Computed values

Q: What does PBEsol + Landauer transport give for the N-terminated rock-salt TaN(111) / bcc Mo(110) junction (stack order bottom → top, 5:6 coincidence-lattice match, strained by at most 0.7%, twist angle 19° between consecutive crystals' close-packed rows) (remark: the same calculation in r2SCAN missed its lab check on sharp joins of pure metals; an idealized interface; a form of nearly equal energy has another resistance; a layer is distorted or partly rebuilt)?
A: The ASR (area-specific resistance) is 2.12 fΩ m² and the Landauer–Büttiker conductance per unit area is 0.3530 ×10¹⁵ S/m².

Task: estimate the PBEsol + spin-orbit coupling + Landauer transport result for the Σ37 (610)[001] symmetric tilt grain boundary in fcc Au (remark: the same calculation in r2SCAN missed its lab check; a lower structure may exist).
Answer: ASR (area-specific resistance) 0.224 fΩ m², average probability of electron reflection 16.4 % and Landauer–Büttiker conductance per unit area 0.7324 ×10¹⁵ S/m²

Q: What does r2SCAN + Landauer transport give for the (31-41) twin boundary of TaN with the WC structure (remark: this method missed its lab check on pure metals' clean boundaries; sensitive to the cell, as the crystal has few channels)?
A: The ASR (area-specific resistance) is 48.9 fΩ m², the average probability of electron reflection is 62.6 % and the Landauer–Büttiker conductance per unit area is 0.01282 ×10¹⁵ S/m².

Task: estimate the LAK + Landauer transport result for the fcc Rh(111) / about 10 Å of melt-quenched Ta2N / fcc Rh(111) junction (the lowest in energy of 3 small samples, listed from the bottom up, close-packed rows parallel, the two leads aligned) (remark: the same calculation in r2SCAN missed its lab check on sharp joins of pure metals; a learned potential made the glass; the film has at least partly crystallized).
Answer: ASR (area-specific resistance) 3.18 fΩ m², average probability of electron reflection 87.7 % and Landauer–Büttiker conductance per unit area 0.2756 ×10¹⁵ S/m²

Task: estimate the PBEsol + Landauer transport result for the Σ83 (119)[1-10] symmetric tilt grain boundary in rock-salt TaC (remark: the same calculation in r2SCAN missed its lab check on pure metals' clean boundaries).
Answer: ASR (area-specific resistance) 1.73 fΩ m², average probability of electron reflection 62.8 % and Landauer–Büttiker conductance per unit area 0.3628 ×10¹⁵ S/m²